First-principles data

monoclinic Ti4Mo2Ge3C3 (C2/c, No. 15) by DFT-r2SCAN => resistivity–mean free path product along the worst axis 35.2 ×10⁻¹⁶ Ω m²
monoclinic Fr2NaAu2 (C2/c, No. 15) by DFT-r2SCAN => resistivity–mean free path product along the worst axis 72.1 ×10⁻¹⁶ Ω m²
hexagonal Er3Ni7B2 (P63/mmc, No. 194) by DFT-r2SCAN => resistivity–mean free path product along the worst axis 23.3 ×10⁻¹⁶ Ω m²
orthorhombic Y3MgAl (Cmcm, No. 63) by DFT-r2SCAN => resistivity–mean free path product along the worst axis 55.9 ×10⁻¹⁶ Ω m²
trigonal Ni25Ge9 (P-3, No. 147) by DFT-r2SCAN => resistivity–mean free path product along the worst axis 22.8 ×10⁻¹⁶ Ω m²
SrCa2InN (P4/mmm) by r2SCAN+rVV10 => resistivity–mean free path product along the worst axis 32.9 ×10⁻¹⁶ Ω m²
hexagonal V4AuGeC2 (P-6m2, No. 187) by DFT-r2SCAN => resistivity–mean free path product along the worst axis 18.5 ×10⁻¹⁶ Ω m²
monoclinic VMn6Ga3 (P21/m, No. 11) by DFT-r2SCAN => resistivity–mean free path product along the worst axis 38.0 ×10⁻¹⁶ Ω m², current spin polarisation P 68 %
monoclinic Y3Pt4Si6 (P21/m, No. 11) by DFT-r2SCAN => resistivity–mean free path product along the worst axis 35.0 ×10⁻¹⁶ Ω m²
tetragonal Mg2Cu (I4/mcm, No. 140) by DFT-r2SCAN => resistivity–mean free path product along the worst axis 11.4 ×10⁻¹⁶ Ω m²
orthorhombic Cu2PdSi (Cmcm, No. 63) by DFT-r2SCAN => resistivity–mean free path product along the worst axis 17.6 ×10⁻¹⁶ Ω m²
tetragonal La5Ru2Sn (I4/mcm, No. 140) by DFT-r2SCAN => resistivity–mean free path product along the worst axis 28.0 ×10⁻¹⁶ Ω m²
triclinic Ni8Pd6Cu (P-1, No. 2) by DFT-r2SCAN => resistivity–mean free path product along the worst axis 13.6 ×10⁻¹⁶ Ω m², current spin polarisation P 64 %
orthorhombic IrPd3Ge2 (Ibam, No. 72) by DFT-r2SCAN => resistivity–mean free path product along the worst axis 17.6 ×10⁻¹⁶ Ω m²
tetragonal Rh2NbIn (P4/mmm, No. 123) by DFT-r2SCAN => resistivity–mean free path product along the worst axis 9.73 ×10⁻¹⁶ Ω m²
orthorhombic TiNbNi (Ima2, No. 46) by DFT-r2SCAN => resistivity–mean free path product along the worst axis 13.3 ×10⁻¹⁶ Ω m²
hexagonal CaHgGe (P63mc, No. 186) by DFT-r2SCAN => resistivity–mean free path product along the worst axis 342 ×10⁻¹⁶ Ω m²
rhombohedral Ba3Pd7In2 (R-3m, No. 166) by DFT-r2SCAN => resistivity–mean free path product along the worst axis 32.1 ×10⁻¹⁶ Ω m²
monoclinic Tl5SbSe6 (C2/m, No. 12) by r2SCAN+rVV10 => resistivity–mean free path product along the worst axis 103 ×10⁻¹⁶ Ω m²
tetragonal Ca2Rh5InGe2 (P4/mbm, No. 127) by DFT-r2SCAN => resistivity–mean free path product along the worst axis 45.7 ×10⁻¹⁶ Ω m²
tetragonal MnPd4 (I4/m, No. 87) by DFT-r2SCAN => resistivity–mean free path product along the worst axis 16.2 ×10⁻¹⁶ Ω m²
triclinic SrCa7Mn7TiO21 (P1, No. 1) by r2SCAN+U => resistivity–mean free path product along the worst axis 108 ×10⁻¹⁶ Ω m², current spin polarisation P 100 %
LaRhCuAl5 (Imm2) by DFT-r2SCAN => resistivity–mean free path product along the worst axis 20.9 ×10⁻¹⁶ Ω m²
Zr4TiNi (P4/mcc) by DFT-r2SCAN => resistivity–mean free path product along the worst axis 22.8 ×10⁻¹⁶ Ω m², current spin polarisation P 6 %